Simulation summary

According to crystal optics for second-harmonic generation (r²SCAN's bands, shifted to HSE06's gap), trigonal phosphorus oxynitride (PON) (P3_2) (wavelength: 532) has a refractive-index anisotropy at 532 nm of 0.029 and a min. phase-matched λ2ω of 452 nm.